Computed values

According to r²SCAN+rVV10, KZn2Bi2 (space group I4/mmm) has a crystallographic density D_x of 6.84 g/cm³, a formation energy with respect to competing phases of 9 meV atom⁻¹, a cohesive energy E_c of 2.09 eV per atom and a density of states at the Fermi level of 0.20 per eV per atom.
According to DFT (r2SCAN), CaNiCo₂O₆ (space group P6₃/m, no. 176) has a crystallographic density D_x of 4.66 g/cm³, a formation energy with respect to competing phases of 12 meV atom⁻¹ and a cohesive energy E_c of 5.01 eV per atom.
At the DFT (r2SCAN) level, Sc₃Rh₄Al (space group P4/mmm, no. 123) shows a crystallographic density D_x of 7.61 g/cm³, a formation energy with respect to competing phases of 23 meV atom⁻¹, a cohesive energy E_c of 5.77 eV per atom and a density of states at the Fermi level of 0.26 per eV per atom.
According to DFT-PBEsol, Hf3Be4C5 (space group R-3m) has a crystallographic density D_x of 9.14 g/cm³, a formation energy with respect to competing phases of 37 meV atom⁻¹ and a density of states at the Fermi level of 0.09 per eV per atom.
At the DFT (r2SCAN) level, LaSiBO₅ (space group P3₁, no. 144) shows a crystallographic density D_x of 4.64 g/cm³, a formation energy with respect to competing phases of -26 meV atom⁻¹ and a cohesive energy E_c of 6.87 eV per atom.
According to DFT (r2SCAN), Y₃NiRh₂ (space group Cmcm, no. 63) has a crystallographic density D_x of 7.06 g/cm³, a formation energy with respect to competing phases of 23 meV atom⁻¹, a cohesive energy E_c of 5.33 eV per atom and a density of states at the Fermi level of 0.47 per eV per atom.
At the DFT (r2SCAN) level, CuAgP4 (space group P21) shows a crystallographic density D_x of 4.70 g/cm³, a formation energy with respect to competing phases of 24 meV atom⁻¹ and a cohesive energy E_c of 3.48 eV per atom.
According to r²SCAN+U, Cs4FeRuO6 (space group P-1) has a crystallographic density D_x of 5.15 g/cm³ and a formation energy with respect to competing phases of 29 meV atom⁻¹.